CrV16O41 [Pmm2] | r²SCAN+U+rVV10 shifted to the HSE06 gap | refractive index at 589 nm (along a): 2.52 | refractive index at 589 nm (along b): 2.33 | refractive index at 589 nm (along c): 2.47
GdAgZnP2 [P3m1] | r²SCAN shifted to the HSE06 gap | refractive index at 589 nm (across c): 4.93 | refractive index at 589 nm (along c): 5.11
RaGdAgS3 [C2/m] | r²SCAN+rVV10 shifted to the HSE06 gap | refractive index at 589 nm (perpendicular to the bc plane): 2.57 | refractive index at 589 nm (along c): 2.61 | refractive index at 589 nm (along b): 2.65
C11H16Cl3N5Pd [P-1] | r²SCAN+rVV10 shifted to the HSE06 gap | refractive index at 589 nm (at 32° from b): 1.62 | refractive index at 589 nm (at 17° from a): 1.87 | refractive index at 589 nm (at 52° from c): 1.95
RbTl(SH)2 [I4/m] | r²SCAN shifted to the HSE06 gap | refractive index at 589 nm (across c): 2.30 | refractive index at 589 nm (along c): 2.26
RbPbIF2 [Cmcm] | r²SCAN shifted to the HSE06 gap | refractive index at 589 nm (along a): 1.96 | refractive index at 589 nm (along b): 1.91 | refractive index at 589 nm (along c): 1.96
Ca6Co(CN2)2N3 [P21212] | r²SCAN shifted to the HSE06 gap | refractive index at 589 nm (along a): 2.38 | refractive index at 589 nm (along b): 2.21 | refractive index at 589 nm (along c): 2.70
Y3ZrO6 [R-3] | r²SCAN shifted to the HSE06 gap | refractive index at 589 nm (across c): 2.26 | refractive index at 589 nm (along c): 0.72
TaVIr2Ge2 [Pm] | r²SCAN shifted to the HSE06 gap | refractive index at 589 nm (at 3° from c): 5.65 | refractive index at 589 nm (nearly perpendicular to the bc plane): 5.75 | refractive index at 589 nm (along b): 5.94
Ca3Ga2As4 [Pnnm] | r²SCAN shifted to the HSE06 gap | refractive index at 589 nm (along a): 3.40 | refractive index at 589 nm (along b): 3.72 | refractive index at 589 nm (along c): 3.69
Ag2Zn2Cl7 [C2/m] | r²SCAN+rVV10 shifted to the HSE06 gap | refractive index at 589 nm (along b): 1.32 | refractive index at 589 nm (at 54° from c): 1.61 | refractive index at 589 nm (at 36° from a): 1.72
MnPdAsO6 [C2/c] | r²SCAN+U shifted to the HSE06 gap | refractive index at 589 nm (along b): 2.96 | refractive index at 589 nm (at 38° from c): 3.13 | refractive index at 589 nm (at 36° from a): 3.21
MnGe2O6 [P4_2/mnm] | r²SCAN+U shifted to the HSE06 gap | refractive index at 589 nm (across c): 2.28 | refractive index at 589 nm (along c): 2.42
PaGeO4Br [C2/m] | r²SCAN shifted to the HSE06 gap | refractive index at 589 nm (along b): 2.02 | refractive index at 589 nm (at 5° from c): 2.16 | refractive index at 589 nm (nearly perpendicular to the bc plane): 2.25
PaPdGeH [P3m1] | r²SCAN shifted to the HSE06 gap | refractive index at 589 nm (across c): 3.72 | refractive index at 589 nm (along c): 3.54
GdYAg2O4 [P-3m1] | r²SCAN shifted to the HSE06 gap | refractive index at 589 nm (across c): 2.20 | refractive index at 589 nm (along c): 2.10
Li4AgBr5 [P3m1] | r²SCAN+rVV10 shifted to the HSE06 gap | refractive index at 589 nm (across c): 1.75 | refractive index at 589 nm (along c): 1.77
BiAsN [C2/m] | r²SCAN+rVV10 shifted to the HSE06 gap (remark: The value of refractive_index_at_long_wavelengths lies beyond what a crystal can have, so it's doubtful) | refractive index at 589 nm (along a): 0.57 | refractive index at 589 nm (along b): 0.59 | refractive index at 589 nm (perpendicular to the ab plane): 1.96
RbC2N2I3 [Pmmn] | r²SCAN+rVV10 shifted to the HSE06 gap | refractive index at 589 nm (along a): 1.70 | refractive index at 589 nm (along b): 2.44 | refractive index at 589 nm (along c): 1.85
RaCuSi2O6 [I4/mmm] | r²SCAN shifted to the HSE06 gap | refractive index at 589 nm (across c): 1.71 | refractive index at 589 nm (along c): 1.66
Rb2BiF6 [P21/c] | r²SCAN shifted to the HSE06 gap | refractive index at 589 nm (at 21° from a): 1.53 | refractive index at 589 nm (along b): 1.54 | refractive index at 589 nm (at 49° from c): 1.54
KRuO4 [I4_1/a] | r²SCAN shifted to the HSE06 gap | refractive index at 589 nm (across c): 2.02 | refractive index at 589 nm (along c): 2.32
AgCu2AsS4 [I-42m] | r²SCAN shifted to the HSE06 gap | refractive index at 589 nm (across c): 3.79 | refractive index at 589 nm (along c): 4.14
C20H16Cl2N4O8Pt [P-1] | r²SCAN+rVV10 shifted to the HSE06 gap | refractive index at 589 nm (at 54° from a): 1.61 | refractive index at 589 nm (at 38° from c): 2.07 | refractive index at 589 nm (at 24° from b): 2.22
Bi25FeO39 [R3] | r²SCAN+U shifted to the HSE06 gap | refractive index at 589 nm (across c): 2.47 | refractive index at 589 nm (along c): 2.48
CsPbYCl6 [P312] | r²SCAN shifted to the HSE06 gap+SOC | refractive index at 589 nm (across c): 1.78 | refractive index at 589 nm (along c): 1.73
TlIF4 [C2/c] | r²SCAN shifted to the HSE06 gap | refractive index at 589 nm (along b): 1.71 | refractive index at 589 nm (at 6° from c): 1.71 | refractive index at 589 nm (nearly perpendicular to the bc plane): 1.87
Y4PdO7 [P-1] | r²SCAN shifted to the HSE06 gap | refractive index at 589 nm (at 28° from b): 2.00 | refractive index at 589 nm (at 24° from a): 2.16 | refractive index at 589 nm (at 5° from c): 2.28
C5H8FNO2 [P2_12_12_1] | r²SCAN+rVV10 shifted to the HSE06 gap | refractive index at 589 nm (along a): 1.57 | refractive index at 589 nm (along b): 1.63 | refractive index at 589 nm (along c): 1.61
C12H12NaO12Sm [C222_1] | r²SCAN+rVV10 shifted to the HSE06 gap | refractive index at 589 nm (along a): 1.72 | refractive index at 589 nm (along b): 1.82 | refractive index at 589 nm (along c): 1.58
C18H32CdN6O6S2 [P-1] | r²SCAN+rVV10 shifted to the HSE06 gap | refractive index at 589 nm (at 55° from b): 1.60 | refractive index at 589 nm (at 37° from a): 1.79 | refractive index at 589 nm (at 34° from c): 1.84
SrV3O7 [Pmmn] | r²SCAN+U shifted to the HSE06 gap | refractive index at 589 nm (along a): 1.87 | refractive index at 589 nm (along b): 1.92 | refractive index at 589 nm (along c): 2.11